Calculations on Mg6ZrS8 (P-3m1) with DFT-HSE06 yield a net magnetization of 0.00 μB per atom. Calculations on BaSnO2 (Cc) with HSE06 with spin-orbit coupling where it matters, at 300 K yield a density of states effective mass of holes calculated with the HSE06 hybrid functional of 1.07 m_0.